First-principles data

formula	system	functional	remark	σ_peak (O K-edge absorption, 1st of 2 peaks) [Mb]	O K-edge XAS peak cross-section (peak 2 of 2) [Mb]
a-GaZnO (Ga:Zn = 1:1)	O atom (neighbours Ga at 1.83 Å (which has 4 O), Zn at 1.97 Å (4 O), Zn at 2.07 Å (4 O), Zn at 2.31 Å (4 O)), melt-quench model no. 3, without defects, 1 eV smearing, energy calibration from the experimental ZnO peak position	LAK with a full core hole on r2SCAN geometries	not checked against measurements; a learned potential made the glass	0.78	1.24